Calculated properties

When InAl₂As₂Sb (P3m1) is calculated with LDA, the formation energy is -0.26 eV/atom.